Computed values

Task: estimate the PBEsol+D3(BJ) result for C4H4As8 (#14) (remark: doubtful: it includes the strain energy of another functional's geometry).
Answer: formation energy from the elements 0.34 eV atom⁻¹

Task: estimate the PBEsol+D3(BJ) result for C4H9As7 (#11) (remark: doubtful: it includes the strain energy of another functional's geometry).
Answer: formation energy from the elements 0.33 eV atom⁻¹

Task: estimate the RPA@r2SCAN result for Al2GaZr (#139).
Answer: formation energy from the elements -0.53 eV atom⁻¹

Q: What does SevenNet-0 (machine-learned potential) give for In5P2Sb3 (#71)?
A: The formation energy from the elements is 0.01 eV atom⁻¹.

Task: estimate the PET-OMAD-S (machine-learned potential) result for AuGa2PdZr2 (#164) (ordered, space group P-3m1, 38% unlike pairs).
Answer: formation energy from the elements -0.71 eV atom⁻¹

Task: estimate the PBEsol result for Cu5NiRh2 (#47).
Answer: formation energy from the elements 0.08 eV atom⁻¹

Task: estimate the r2SCAN result for Co3Ni6PdPt2 (#25) (remark: doubtful: it includes the strain energy of another functional's geometry).
Answer: formation energy from the elements -0.04 eV atom⁻¹

Q: What does r2SCAN give for AlAu5 (#123)?
A: The formation energy from the elements is -0.14 eV atom⁻¹.

Q: What does rMS-RPBEl give for A-site-ordered perovskite Cr4Cu3O12Y (remark: doubtful: it includes the strain energy of another functional's geometry)?
A: The formation energy from the elements is -1.61 eV atom⁻¹.

Q: What does HSE06 give for CaLi2Sn2Y (#164)?
A: The formation energy from the elements is -0.67 eV atom⁻¹.

Task: estimate the RPA@PBEsol result for Co2CuNi (#99) (remark: doubtful: it includes the strain energy of another functional's geometry).
Answer: formation energy from the elements 0.04 eV atom⁻¹

Task: estimate the r2SCAN+rVV10 result for CdCr2O6V (#146) (ordered, space group R3, 12% unlike pairs) (remark: doubtful: it includes the strain energy of another functional's geometry).
Answer: formation energy from the elements -2.25 eV atom⁻¹